First-principles data

DFT (r2SCAN) gives a Nb-on-Ta substitution (NbTa) in orthorhombic TaIrSi (tantalum iridium silicide) (Pnma) (sublattice concentration 1/8) a density of electronic states g(E) within roughly 0.4 eV on either side of the Fermi level of 0.275 states/eV per atom.
hybrid DFT (HSE06) predicts that the (010) surface plane of orthorhombic Na5InO4 (sodium indium oxide) (Pmmn) (11.4 Å thick layer) has a surface energy γ of 0.7 J/m^2.
DFT (r2SCAN) predicts that the (10-10) surface plane of hexagonal Sc2HfB6 (scandium hafnium boride) (P6/mmm) (9.4 Å thick layer) has a surface energy γ of 3.1 J/m^2.
BEEF-vdW gives orthorhombic CaMgTi2O6 (calcium magnesium titanium oxide) (Pmn21) (remark: doubtful: the cell and its end members may not have kept one structure) an alloy formation enthalpy from the Pnma parent compounds CaTiO3 and MgTiO3 of 19.98 meV atom⁻¹.
DFT (r2SCAN) predicts that a (001) film of CdHfF6 (about 8 Å thick) has a calculated Eg^dir of 6.205 eV.
DFT (r2SCAN) predicts that the (100) surface of TiNb7 (I4/mmm) (11.5 Å film) has a surface energy γ of 2.2 J/m^2.
DFT-PBEsol gives tetragonal Ti-Mo-W-Rh compound Ti3MoWRh (I4/mmm) a calculated E_gap of 0.0 eV.
r²SCAN+D3(BJ) gives neutral antisite Te on the Se sublattice (TeSe) (site 2 of 3) in monoclinic Ga8TeSe3S4 (Pm) (supercell of 32 atoms) an average outward movement of the atoms coordinating the defect site of 0.058 Å and a maximum host-atom displacement of 0.067 Å.
PBEsol+D3 predicts that Mg2Zn6S2Te5I (Cm) (far pair) has a calculated ε(lowest unoccupied) − ε(highest occupied) of 1.147 eV.
DFT-PBEsol predicts that the (010) surface plane of monoclinic B4PAs2Sb (Cm) (6.8 Å thick layer) has an ionisation energy of 5.3 eV.
DFT (r2SCAN) predicts that a neutral Ac vacancy (VAc) in monoclinic Cs2AcLaS4 (cesium actinium lanthanum sulfide) (P2/m) (supercell of 32 atoms) has a total spin moment ms of the cell of 2.999 μB and a maximum local spin moment of 0.319 μB.
DFT (r2SCAN) predicts that the (110) surface of rutile VO2 (P42/mnm) (9.6 Å film) has a mean nearest-neighbour distance of 1.847 Å, a slab thickness between the outermost nuclei of 8.874 Å and a shortest interatomic distance of 1.735 Å.